{"formula": "TlCu2Bi", "sg": "Pmmn", "xc": "PBEsol", "remark": "without LO-TO splitting", "highest zone-center phonon [cm⁻¹]": 202}
{"formula": "Ta3Ni2", "sg": "I4/mmm", "xc": "EAM (force field)", "remark": "without LO-TO splitting", "highest zone-center phonon [cm⁻¹]": 216}
{"formula": "tetragonal Pd2TiSb", "sg": "P4/mmm, no. 123", "xc": "PBEsol", "remark": "without LO-TO splitting", "highest zone-center phonon [cm⁻¹]": 246}
{"formula": "orthorhombic PbSr3S4", "sg": "Pmmm, no. 47", "case": "on the lattice of Sr3PbSe4", "xc": "PBEsol", "remark": "without LO-TO splitting", "highest zone-center phonon [cm⁻¹]": 209}
{"formula": "trigonal CaMg2AsBi", "sg": "P3m1, no. 156", "xc": "r²SCAN", "remark": "without LO-TO splitting", "highest zone-center phonon [cm⁻¹]": 267}
{"formula": "trigonal CuCo2Ta3", "sg": "P-3m1, no. 164", "xc": "r²SCAN", "remark": "without LO-TO splitting", "highest zone-center phonon [cm⁻¹]": 240}
{"formula": "orthorhombic CoTi5", "sg": "Cmmm, no. 65", "xc": "r²SCAN", "remark": "without LO-TO splitting", "highest zone-center phonon [cm⁻¹]": 275}
{"formula": "ε-Cu3Sn", "sg": "Pmmn", "case": "+4.5% shear strain between [010] and [100]", "xc": "HSE06", "remark": "without LO-TO splitting", "highest zone-center phonon [cm⁻¹]": 209}
{"formula": "tetragonal NbCuAg2Te4", "sg": "P-42m, no. 111", "xc": "PET-OMAD-S (machine-learned potential)", "remark": "without LO-TO splitting", "highest zone-center phonon [cm⁻¹]": 243}
{"formula": "monoclinic SnCdAg2S4", "sg": "Pm, no. 6", "case": "+4.5% uniaxial strain along [100]", "xc": "GAM", "remark": "doubtful: differences from other cells or methods may come from unequal k-meshes, smearings or other settings; without LO-TO splitting", "highest zone-center phonon [cm⁻¹]": 337}
{"formula": "hexagonal Au2Pd3Ca", "sg": "P6/mmm, no. 191", "xc": "PET-OMat-S (machine-learned potential)", "remark": "without LO-TO splitting", "highest zone-center phonon [cm⁻¹]": 238}
{"formula": "hexagonal Ga2Cr", "sg": "P6/mmm, no. 191", "xc": "HISS", "remark": "without LO-TO splitting", "highest zone-center phonon [cm⁻¹]": 229}